DFT results

| Compound | Case | Theory | Remark | Bader effective charge of an individual Sn atom at a distance of 4.5 Å from the defect center [e] | Bader effective charge of an individual O atom at a distance of 5.3 Å from the defect center [e] |
|---|---|---|---|---|---|
| cassiterite (tin dioxide) | point defect C<sub>O</sub>, defect charge of +2 | DFT-r2SCAN | the vacancy's electrons may be shared out unevenly | 2.56 | -1.27 |